We ran DFT-HSE06 on an O vacancy plus N close to the interface between orthorhombic-phase HfO$_2$(100) and amorphous SiO$_2$ (0.3 Å from interface 1, on the orthorhombic HfO$_2$ side) (remark: one site in one model; the defect moves or rebonds away from this site; includes a wider rearrangement of the stack; this method missed its lab check) and found that its defect charge transition energy (+5/0) above the valence band edge of orthorhombic HfO$_2$ is 2.19 eV and its defect charge transition energy (+5/-1) above the valence band edge of orthorhombic HfO$_2$ is 2.18 eV.